{"formula": "VWO5", "sg": "I4mm", "xc": "PET-OMat-S (machine-learned potential)", "minimum optical phonon frequency ω_min at the Γ point (imaginary modes negative) [cm⁻¹]": -552.2}
{"formula": "CuPt-ordered InGaP2", "sg": "R3m", "case": "at 3 GPa", "xc": "GFN1-xTB (tight binding)", "minimum optical phonon frequency ω_min at the Γ point (imaginary modes negative) [cm⁻¹]": 47.63}
{"formula": "cuprite cuprous oxide", "case": "(001)-plane biaxial strain: +3%", "xc": "DFT (PBE)", "minimum optical phonon frequency ω_min at the Γ point (imaginary modes negative) [cm⁻¹]": 61.76}
{"formula": "Ba2CaHf3O9", "sg": "P-3m1", "xc": "SevenNet-0 (machine-learned potential)", "minimum optical phonon frequency ω_min at the Γ point (imaginary modes negative) [cm⁻¹]": -130.1}
{"formula": "tetragonal silicon disulfide", "sg": "I-42d, No. 122", "case": "(001)-plane biaxial strain: +1.5%", "xc": "DFT (LDA)", "minimum optical phonon frequency ω_min at the Γ point (imaginary modes negative) [cm⁻¹]": 117.7, "mean high-frequency relative permittivity": 5.698, "mean long-wavelength refractive index": 2.387, "extraordinary minus ordinary refractive index": 0.011}
{"formula": "antiperovskite Ca3SnO", "sg": "Pm-3m, No. 221", "case": "(001)-plane biaxial strain: +1.5%", "xc": "optB86b-vdW", "minimum optical phonon frequency ω_min at the Γ point (imaginary modes negative) [cm⁻¹]": 109.4}
{"formula": "Cs2RbYF6", "sg": "Fm-3m, No. 225", "xc": "PET-MAD-S 1.6 (machine-learned potential)", "minimum optical phonon frequency ω_min at the Γ point (imaginary modes negative) [cm⁻¹]": -71.98}
{"formula": "GaBAsSb", "sg": "R3m", "xc": "DFT (PBE)", "minimum optical phonon frequency ω_min at the Γ point (imaginary modes negative) [cm⁻¹]": 71.33}
{"formula": "SnPb2Ge3", "sg": "I-4m2", "xc": "MACE-MPA-0 (machine-learned potential)", "minimum optical phonon frequency ω_min at the Γ point (imaginary modes negative) [cm⁻¹]": 33.16}
{"formula": "Zn8S2Se3Te3", "sg": "Pm, No. 6", "xc": "PET-MAD-S 1.6 (machine-learned potential)", "minimum optical phonon frequency ω_min at the Γ point (imaginary modes negative) [cm⁻¹]": 39.64}
{"formula": "InTlTe", "sg": "Pnma, No. 62", "case": "cell parameters taken from AgTlTe", "xc": "PET-MAD-S 1.6 (machine-learned potential)", "minimum optical phonon frequency ω_min at the Γ point (imaginary modes negative) [cm⁻¹]": -27.72}
{"formula": "GeZr2O6", "sg": "C2, No. 5", "xc": "DFT (PBE)", "minimum optical phonon frequency ω_min at the Γ point (imaginary modes negative) [cm⁻¹]": 67.85, "mean high-frequency relative permittivity": 2.843, "mean long-wavelength refractive index": 1.686}
{"formula": "PbAsO3", "sg": "Fm-3m", "case": "at 8 GPa", "xc": "DFT (PBEsol)", "minimum optical phonon frequency ω_min at the Γ point (imaginary modes negative) [cm⁻¹]": -110.2}
{"formula": "zinc metasilicate", "sg": "C2/m, No. 12", "xc": "DFT (PBE)", "minimum optical phonon frequency ω_min at the Γ point (imaginary modes negative) [cm⁻¹]": 105.2}
{"formula": "AlGaMgO4", "sg": "R3m, No. 160", "case": "3 GPa", "xc": "DFT (PBEsol)", "minimum optical phonon frequency ω_min at the Γ point (imaginary modes negative) [cm⁻¹]": 129.6}
{"formula": "GaBNAs", "sg": "P3m1, No. 156", "xc": "DFT (PBEsol)", "minimum optical phonon frequency ω_min at the Γ point (imaginary modes negative) [cm⁻¹]": 109.9}
{"formula": "trigonal selenium", "case": "(0001)-plane biaxial strain: +1.6%", "xc": "PBE+D3(BJ)", "minimum optical phonon frequency ω_min at the Γ point (imaginary modes negative) [cm⁻¹]": 121.9}
{"formula": "scandium oxide", "sg": "P-3m1, No. 164", "xc": "MACE-MPA-0+D3(BJ) (machine-learned potential)", "minimum optical phonon frequency ω_min at the Γ point (imaginary modes negative) [cm⁻¹]": 186.9}
{"formula": "Ga2TeSe", "sg": "R3m, No. 160", "xc": "DFT (LDA)", "minimum optical phonon frequency ω_min at the Γ point (imaginary modes negative) [cm⁻¹]": 52.36}
{"formula": "CrTa", "sg": "Cmmm, No. 65", "case": "cell parameters taken from GaTa", "xc": "DFT (PBE)", "minimum optical phonon frequency ω_min at the Γ point (imaginary modes negative) [cm⁻¹]": 147.8}
{"formula": "tetragonal bismuth oxybromide", "sg": "P4/nmm, No. 129", "case": "+0.75% [100] uniaxial strain", "xc": "MACE-MPA-0+D3(BJ) (machine-learned potential)", "minimum optical phonon frequency ω_min at the Γ point (imaginary modes negative) [cm⁻¹]": 55.60}
{"formula": "WSeTe", "case": "2D sheet, strained +0.8% along both in-plane axes", "xc": "DFT (PBE)", "minimum optical phonon frequency ω_min at the Γ point (imaginary modes negative) [cm⁻¹]": 135.3}
{"formula": "Ni2GeNb", "sg": "Pmmn, No. 59", "xc": "DFT (PBEsol)", "minimum optical phonon frequency ω_min at the Γ point (imaginary modes negative) [cm⁻¹]": 78.76}
{"formula": "ilmenite-type lithium tantalate", "sg": "R-3, No. 148", "xc": "DFT (PBE)", "minimum optical phonon frequency ω_min at the Γ point (imaginary modes negative) [cm⁻¹]": 111.0}
{"formula": "ZrMoN2", "sg": "P-3m1, No. 164", "xc": "DFT (PBE)", "minimum optical phonon frequency ω_min at the Γ point (imaginary modes negative) [cm⁻¹]": 168.9}
{"formula": "manganese(II) iodide", "case": "2D sheet", "xc": "LDA+U", "minimum optical phonon frequency ω_min at the Γ point (imaginary modes negative) [cm⁻¹]": 64.66}
{"formula": "Ga5AlAs6", "sg": "R3, No. 146", "xc": "GFN1-xTB (tight binding)", "minimum optical phonon frequency ω_min at the Γ point (imaginary modes negative) [cm⁻¹]": 45.89}
{"formula": "GeSi4C4Sn", "sg": "Imm2, No. 44", "xc": "GFN1-xTB (tight binding)", "minimum optical phonon frequency ω_min at the Γ point (imaginary modes negative) [cm⁻¹]": 94.47}
{"formula": "TaNbN2", "sg": "Imm2", "xc": "DFT (PBE)", "minimum optical phonon frequency ω_min at the Γ point (imaginary modes negative) [cm⁻¹]": 189.2}
{"formula": "2H-tungsten ditelluride", "xc": "rev-vdW-DF2", "minimum optical phonon frequency ω_min at the Γ point (imaginary modes negative) [cm⁻¹]": 22.68}
{"formula": "Zn2SeTe", "sg": "P3m1, No. 156", "case": "(0001)-plane biaxial strain: +1%", "xc": "PBEsol+D3", "minimum optical phonon frequency ω_min at the Γ point (imaginary modes negative) [cm⁻¹]": 39.24}
{"formula": "cubic SrF2", "sg": "Fm-3m", "xc": "r2SCAN+rVV10", "minimum optical phonon frequency ω_min at the Γ point (imaginary modes negative) [cm⁻¹]": 235.8}